Simulation summary

* the reaction MoCp(CO)2* → Mo(CO)2* + (Cp)* on Mo(110) precovered with 11.4 O per nm², 1.75 nm² cell: harmonic transition-state theory on rev-vdW-DF2 (remark: this method missed its lab check on clean surfaces' barriers; the layer rearranges into a higher form than its reference, and a lower one may exist; the layer has a lower arrangement that the search missed; the barrier may be far too high, as the path may not begin at the reactant's lowest pose) log10 of the backward rate constant in site⁻¹ s⁻¹ at 300 °C and unit coverages -5.4
* reaction Ni(Me-amd)2* → Ni(Me-amd)* + Me-amd* on Al/Ni-terminated NiAl(110) precovered with 4.9 CN per nm², 1.64 nm² cell, Me-amd: N,N'-dimethylacetamidinate: harmonic transition-state theory on r2SCAN+rVV10//rev-vdW-DF2 (remark: the same calculation in rev-vdW-DF2 missed its lab check on clean surfaces' barriers; the saddle has no imaginary mode on a rigid slab; the barrier may be too low, as DFT didn't follow the whole path; may be too fast, as any rise to the separated fragments isn't counted) log10 of the backward rate constant in site⁻¹ s⁻¹ at 300 °C and unit coverages -5.0
* SiCl3CH3(ads) → CH3(ads) + SiCl3(ads) on Ni(111): harmonic transition-state theory on RPBE//rev-vdW-DF2 (remark: the path may rise further; only an estimate, as no saddle converged; further bonds break past the saddle) log10 of the backward rate constant in site⁻¹ s⁻¹ at 300 °C and unit coverages 5.7, log10 of the reactive sticking coefficient at 300 °C -14.9
* Ti(C5H5)Cl3(ad) + AlCl2(ad) → Ti(C5H5)Cl2(ad) + AlCl3(ad) on γ-TiAl(110) (Al-terminated): harmonic transition-state theory on rev-vdW-DF2 (remark: this method missed its lab check on barriers; the program warned about an electronic state; the saddle is only one stage's, and another may be higher; DFT didn't follow the whole path) log10 of the backward rate constant in site⁻¹ s⁻¹ at 300 °C and unit coverages 3.6
* WBr5* + Si* → WBr4* + SiBr* on Si-terminated tetragonal WSi2(112): harmonic transition-state theory on RPBE//rev-vdW-DF2 (remark: the surface itself rearranges; further bonds break past the saddle) log10 of the backward rate constant in site⁻¹ s⁻¹ at 300 °C and unit coverages 4.4
* reaction Ru(CH2CHCHCH2)(PhEt)* → Ru(cyclo[C(CHCH3)CHCHCHCHCH])(CH2CHCHCH2)* + H* on Ru(10-11), PhEt: ethylbenzene: harmonic transition-state theory on r2SCAN+rVV10//rev-vdW-DF2 (remark: the same calculation in rev-vdW-DF2 missed its lab check on barriers; a bond is so stretched that an adsorbate may be little more than its pieces; the barrier may be far too high, as the path may not begin at the reactant's lowest pose) log10 of the backward rate constant in site⁻¹ s⁻¹ at 300 °C and unit coverages -0.1
* Ta(CH2)(CH3)* → Ta(CH3)* + CH2* on Si-terminated TaSi2(10-12): harmonic transition-state theory on RPBE//rev-vdW-DF2 (remark: the surface itself rearranges) log10 of the backward rate constant in site⁻¹ s⁻¹ at 300 °C and unit coverages 3.7
* AlH3Cl + RuCl3 → RuHCl3 + AlH2Cl reaction with all species adsorbed on Al-terminated RuAl(100): harmonic transition-state theory on rev-vdW-DF2 (remark: this method missed its lab check on barriers; the barrier may be far too high, as the path may not begin at the reactant's lowest pose; no saddle was found on the path) log10 of the backward rate constant in site⁻¹ s⁻¹ at 300 °C and unit coverages 5.1
* the reaction Ta(NH)Cl4* → Ta(HCl)NCl3* on N-terminated ε-TaN(10-11): harmonic transition-state theory on r2SCAN+rVV10//rev-vdW-DF2 (remark: the same calculation in rev-vdW-DF2 missed its lab check on barriers; the barrier may be too low, as DFT didn't follow the whole path; the barrier may be far too high, as the path may not begin at the reactant's lowest pose) 300 °C reverse rate constant, log10(k/s⁻¹) -0.8
* the reaction SiH3OC(CH3)(CHC(CH3)(O))* → acac* + SiH3* on Si-terminated PtSi(011) (axes b < a < c), acac: acetylacetonate: harmonic transition-state theory on optB88-vdW//rev-vdW-DF2 (remark: the same calculation in rev-vdW-DF2 missed its lab check on barriers; the saddle is mainly another motion than the bond's breaking) log10 of the backward rate constant in site⁻¹ s⁻¹ at 300 °C and unit coverages 0.2, log10 of the reactive sticking coefficient at 300 °C 0.0
* conversion of adsorbed Al(C2H5)3 and adsorbed RhF6 into adsorbed Al(C2H5)3F and adsorbed RhF5 on Al/Rh-terminated RhAl(110): harmonic transition-state theory on optB88-vdW//rev-vdW-DF2 (remark: the same calculation in rev-vdW-DF2 missed its lab check on barriers; a bond is so stretched that an adsorbate may be little more than its pieces; the saddle is mainly another motion than the bond's breaking; further bonds break past the saddle) log10 of the backward rate constant in site⁻¹ s⁻¹ at 300 °C and unit coverages -20.2
* *SiCl2F2 → *SiCl2F + *F on the Ni/Si-terminated NiSi(111) facet: harmonic transition-state theory on RPBE//rev-vdW-DF2 (remark: the saddle is mainly another motion than the bond's breaking) log10 of the backward rate constant in site⁻¹ s⁻¹ at 300 °C and unit coverages -4.4, log10 of the reactive sticking coefficient at 300 °C -13.8
* elementary step Al(CH3CH(CH2)CH3)3* + CuI* → Al(CH3CH(CH2)CH3)3I* + Cu* on the Al termination of θ-CuAl2(001): harmonic transition-state theory on optB88-vdW//rev-vdW-DF2 (remark: the same calculation in rev-vdW-DF2 missed its lab check on barriers; the surface itself rearranges; only an estimate, as no saddle converged; further bonds break past the saddle) log10 of the backward rate constant in site⁻¹ s⁻¹ at 300 °C and unit coverages 0.2
* dissociation of adsorbed SiHOCH3 into SiOCH3* and H* on Si-terminated NbSi2(10-12): harmonic transition-state theory on optB88-vdW//rev-vdW-DF2 (remark: the same calculation in rev-vdW-DF2 missed its lab check on barriers) log10 of the backward rate constant in site⁻¹ s⁻¹ at 300 °C and unit coverages 9.4
* reaction Ir(C2H5)(CO)3* + H* → Ir(CO)3* + C2H6* on the Ir(111) surface: harmonic transition-state theory on r2SCAN+rVV10//rev-vdW-DF2 (remark: the same calculation in rev-vdW-DF2 missed its lab check on barriers; the barrier may be far too high, as the path may not begin at the reactant's lowest pose; only an estimate, as no saddle converged) log10 of the backward rate constant in site⁻¹ s⁻¹ at 300 °C and unit coverages 3.1
* *AlHF → *AlF + *H on the Al/Ir-terminated IrAl(110) facet: harmonic transition-state theory on RPBE//rev-vdW-DF2 log10 of the backward rate constant in site⁻¹ s⁻¹ at 300 °C and unit coverages 11.0
* SiH4* → SiH3* + H* on Rh(111) already carrying 9.9 × 10¹⁴ Si adatoms/cm², 1.01 nm² surface supercell: harmonic transition-state theory on RPBE//rev-vdW-DF2 log10 of the backward rate constant in site⁻¹ s⁻¹ at 300 °C and unit coverages 2.2, log10 of the reactive sticking coefficient at 300 °C -6.1
* surface reaction NiCl2* + Si* → NiCl* + SiCl* on the Si-terminated NiSi2(111) surface: harmonic transition-state theory on rev-vdW-DF2 (remark: this method missed its lab check on barriers; the path may rise further; the barrier may be too low, as DFT didn't follow the whole path; only an estimate, as no saddle converged) log10 of the backward rate constant in site⁻¹ s⁻¹ at 300 °C and unit coverages 8.1
* SiI3N(CH3)2* → N(CH3)2* + SiI3* on Si-terminated Mo3Si(110): harmonic transition-state theory on rev-vdW-DF2 (remark: this method missed its lab check on barriers) log10 of the backward rate constant in site⁻¹ s⁻¹ at 300 °C and unit coverages -0.4, log10 of the reactive sticking coefficient at 300 °C 0.0
* the reaction Ir(C2H4)2(Cp)* + H* → Ir(C2H4)2* + CpH* on Si-terminated IrSi(011) (axes b < a < c): harmonic transition-state theory on r2SCAN+rVV10//rev-vdW-DF2 (remark: the same calculation in rev-vdW-DF2 missed its lab check on barriers; the path may rise further; only an estimate, as no saddle converged) log10 of the backward rate constant in site⁻¹ s⁻¹ at 300 °C and unit coverages -18.9
* surface reaction CH2C(ads) → CH2(ads) + C(ads) on the Si/Ti-terminated (131) face of C54-TiSi2 (lattice parameters a < b < c): harmonic transition-state theory on optB88-vdW//rev-vdW-DF2 (remark: the same calculation in rev-vdW-DF2 missed its lab check on barriers; the surface itself rearranges) log10 of the backward rate constant in site⁻¹ s⁻¹ at 300 °C and unit coverages 1.4
* the reaction Mo(NH)* → Mo* + NH* on Mo/N-terminated β-Mo2N(001): harmonic transition-state theory on r2SCAN+rVV10//rev-vdW-DF2 (remark: the same calculation in rev-vdW-DF2 missed its lab check on barriers; the saddle has no imaginary mode on a rigid slab; the barrier may be too low, as DFT didn't follow the whole path) log10 of the backward rate constant in site⁻¹ s⁻¹ at 300 °C and unit coverages 6.8
* surface decomposition of CHOH* to HCO* + H* on the Si termination of tetragonal-phase MoSi2(112): harmonic transition-state theory on r2SCAN+rVV10//rev-vdW-DF2 (remark: the same calculation in rev-vdW-DF2 missed its lab check on barriers) log10 of the backward rate constant in site⁻¹ s⁻¹ at 300 °C and unit coverages 0.6
* Langmuir–Hinshelwood step Al(CH3CH(CH2)CH3)3* + Ta(CH3)3Cl2* → Al(CH3CH(CH2)CH3)3Cl* + Ta(CH3)3Cl* on the Al-terminated Al3Ta(110) slab: harmonic transition-state theory on r2SCAN+rVV10//rev-vdW-DF2 (remark: the same calculation in rev-vdW-DF2 missed its lab check on barriers) log10 of the backward rate constant in site⁻¹ s⁻¹ at 300 °C and unit coverages -2.1
* reaction Si3H8* → SiH3SiH2SiH2* + H* on Si-terminated ZrSi2(021) (axes c < a < b): harmonic transition-state theory on r2SCAN+rVV10//rev-vdW-DF2 (remark: the same calculation in rev-vdW-DF2 missed its lab check on barriers) log10 of the backward rate constant in site⁻¹ s⁻¹ at 300 °C and unit coverages -1.7, log10 of the reactive sticking coefficient at 300 °C -0.1
* elementary step SiI3N(C(CH3)(NCH3))(CH3)* → I* + SiI2N(C(CH3)(NCH3))(CH3)* over Si-terminated RhSi(011) (structure type MnP, b < a < c setting): harmonic transition-state theory on r2SCAN+rVV10//rev-vdW-DF2 (remark: the same calculation in rev-vdW-DF2 missed its lab check on barriers) log10 of the backward rate constant in site⁻¹ s⁻¹ at 300 °C and unit coverages -7.1, log10 of the reactive sticking coefficient at 300 °C 0.0
* the reaction Co(tmeda)Cl2* → Co(CH3N(CH2)CH2CH2N(CH3)CH3)Cl2* + H* on Al/Co-terminated CoAl(110), tmeda: tetramethylethylenediamine: harmonic transition-state theory on RPBE//rev-vdW-DF2 log10 of the backward rate constant in site⁻¹ s⁻¹ at 300 °C and unit coverages -1.7, log10 of the reactive sticking coefficient at 300 °C -17.0
* the reaction Ti(cyclo[CCHCHCHCH])(CH3)2(Cp)* → Ti(CH3)2(Cp)* + cyclo[CCHCHCHCH]* on Al-terminated Al3Ti(110): harmonic transition-state theory on r2SCAN+rVV10//rev-vdW-DF2 (remark: the same calculation in rev-vdW-DF2 missed its lab check on barriers; may include the slab's own magnetism; the barrier may be too low, as DFT didn't follow the whole path) log10 of the backward rate constant in site⁻¹ s⁻¹ at 300 °C and unit coverages 4.0
* the reaction Si3H8* → SiH3SiHSiH3* + H* on Si-terminated TiSi(210) (axes b < c < a): harmonic transition-state theory on RPBE//rev-vdW-DF2 (remark: it probably has a faster way to split) log10 of the backward rate constant in site⁻¹ s⁻¹ at 300 °C and unit coverages 7.6, log10 of the reactive sticking coefficient at 300 °C -3.1
* the reaction Si3H8* + Cl* → SiH3SiH2SiH2* + HCl* on Si-terminated Mo5Si3(110): harmonic transition-state theory on RPBE//rev-vdW-DF2 (remark: a bond is so stretched that an adsorbate may be little more than its pieces; only an estimate, as no saddle converged; a reactant or product has no intact minimum) log10 of the backward rate constant in site⁻¹ s⁻¹ at 300 °C and unit coverages 10.3
* the reaction CuCl* + B* → Cu* + BCl* on Cu(111): harmonic transition-state theory on optB88-vdW//rev-vdW-DF2 (remark: the same calculation in rev-vdW-DF2 missed its lab check on barriers; the saddle is only one stage's, and another may be higher; DFT didn't follow the whole path) log10 of the backward rate constant in site⁻¹ s⁻¹ at 300 °C and unit coverages 4.1
* *CO2 → *CO + *O on the Co/Si-terminated CoSi2(110) facet: harmonic transition-state theory on RPBE//rev-vdW-DF2 log10 of the backward rate constant in site⁻¹ s⁻¹ at 300 °C and unit coverages -5.1, log10 of the reactive sticking coefficient at 300 °C -6.2